DFT results

Y3In3ZrTe8 (space group R-3m), hafnium at the yttrium position, 1 in 6 by r2SCAN+D3(BJ) (remark: doubtful) => net spin moment of the cell 0.038 μB, largest spin moment on one atom 0.022 μB
Fr2PdH6 (space group Fm-3m), neutral hydrogen vacancy, 36-atom cell by r2SCAN+D3(BJ) => net spin moment of the cell 1 μB
gadolinium disulfide (GdS2) (space group P2_1/c), bismuth at the sulfur position (next to 5 Gd), 1 in 16 by DFT (PBEsol) => net spin moment of the cell 55 μB, largest spin moment on one atom 6.912 μB
Rb3K2CuSb2 (space group R-3m), calcium at the rubidium position (next to 3 Cu, 4 K, 4 Rb and 3 Sb), 1 in 12 by r2SCAN+D3(BJ) => net spin moment of the cell 1 μB, largest spin moment on one atom 0.162 μB
Zn13Fe2S6Se9 (space group P1), far pair by DFT (PBEsol) => net spin moment of the cell 8 μB, largest spin moment on one atom 3.147 μB
strontium molybdate(VI) (SrMoO4) (space group C2/c), gold at the molybdenum position, 1 in 4 by LAK => net spin moment of the cell 3 μB, largest spin moment on one atom 0.567 μB
monoclinic gallium sesquioxide, nickel at the gallium position (6-fold site), 8.33% Ni by DFT (PBEsol) => net spin moment of the cell 1 μB, largest spin moment on one atom 0.731 μB
LuVO4 (space group C2/c), Te substituting for V, 1 in 4 by vdW-DF2 => net spin moment of the cell 1.002 μB, largest spin moment on one atom 0.200 μB
antifluorite Na2Se (space group Fm-3m), P substituting for Se, 1 in 8 by SCAN => net spin moment of the cell 1 μB, largest spin moment on one atom 0.272 μB
cubic potassium metatantalate, platinum at the tantalum position, 1 in 7 by BLYP => net spin moment of the cell 1 μB, largest spin moment on one atom 0.307 μB
Hg4Zn2Se3Te3 (space group Pm), bismuth at the tellurium position (next to 4 Hg), 1 in 6 by mBEEF (remark: doubtful: the moment doesn't fit the electron count, so bands are partly filled on this k-mesh) => net spin moment of the cell 0.629 μB, largest spin moment on one atom 0.127 μB
wolframite-type NiMoO4 (space group P2/c), C substituting for O (next to 2 Mo and 1 Ni), 1 in 32 by DFT (PBEsol) (remark: not the ground state; doubtful: the moment doesn't fit the electron count, so bands are partly filled on this k-mesh) => net spin moment of the cell 13.85 μB, largest spin moment on one atom 1.426 μB